Calculated properties

compound; system; method; remark; result
amorphous In-Ga-O with In:Ga = 3:1; "Ga atom (neighbours O at 1.88, 1.90, 1.93, 1.95 and 2.12 Å; nearest metal In at 3.05 Å), sample 1, generated by quenching, no defect introduced"; r2SCAN; "not checked against measurements; a learned potential made the glass"; initial-state Ga 1s binding-energy shift (relative to its element's mean in the defect-free film) -0.31 eV
SiH3SiH2 adsorbed on Si-terminated t-WSi2(112); -; r²SCAN+rVV10//rev-vdW-DF2; the same calculation in rev-vdW-DF2 missed its lab check; formation energy (against SiH4(g) and H2(g)) -1.01 eV